DFT results

## α-quartz SiO2(10-10) with 7.6 vicinal silanols per nm², band of the bend of OH bonded to Si (mixed with the Si-O stretch of OH bonded to Si; the higher in wavenumber of 2 such; one mode per cell) at the reacting site after the step O-H* + HfCl4 → O-HfCl3* + HCl, 1.3 nm² cell
PBEsol results
remark: not checked against measurements; the product may have lower forms
out-of-plane IR intensity per cell: 0.1 km/mol